Calculated properties

SrCdAsF [P4/nmm] (temperature: 300) was studied in Boltzmann equation in PET-MAD, on a structure that the potential relaxed and DFT didn't, where its average lattice thermal conductivity at 300 K from the Boltzmann transport equation with a machine-learned potential equals 2.20 W/m·K, its BTE-calculated κ_latt in the direction of easiest heat flow at 300 K (ML interatomic potential) equals 2.58 W/m·K, its smallest eigenvalue of κ_lat (ML potential, phonon BTE, T = 300 K) equals 1.43 W/m·K, its ratio of κ_L along the most conductive direction to that along the least conductive at 300 K (Boltzmann transport, ML interatomic potential) equals 1.80, its Tr(κ_L)/3 of the isotope-pure crystal at 300 K from the phonon Boltzmann equation with an ML interatomic potential equals 2.20 W/m·K and its mode-averaged relative phonon linewidth ⟨Γ/ω⟩ (MLFF + BTE, 300 K) equals 3.6 %.
Within r²SCAN+rVV10, for the best-conducting or the mean polarisation, KCuP [P63/mmc] is found to have a photon energy at which the imaginary part of the interband dielectric function reaches 1 (highest-conductivity polarization or polarization average) of 0.74 eV and a lowest plasmon energy for the electric field along the most conductive direction or averaged over directions of 2.24 eV.
Within DFT (r2SCAN), LuMgF5 [P212121] is found to have a formation energy per atom of -4.07 eV atom⁻¹.
BeZnSn2Sb4 [I-4] was studied in PET-OMAD, harmonic (on a structure that the potential relaxed and DFT didn't), where its wavenumber of the lowest-lying q = 0 optical phonon computed with an ML potential (negative for an unstable mode) equals 49 cm^-1, its highest Γ-point phonon frequency without LO-TO splitting (machine-learning potential) equals 470 cm^-1, its phonon ω_min over cell-doubling q (ML potential, < 0 if imaginary) equals 34 cm^-1, its most negative phonon frequency (MLIP, 0 if no imaginary modes) equals 0 cm^-1, its highest phonon frequency from a machine-learned interatomic potential equals 473 cm^-1 and its first moment of the normalised phonon DOS from a machine-learned potential equals 159 cm^-1.